{"formula": "Bi₁₁CrF₃₆", "sg": "C2", "xc": "r2SCAN0", "remark": "the magnetic order is undecided", "highest magnetic moment on any atom [μ_B]": 2.35, "magnetization [T]": 0.06}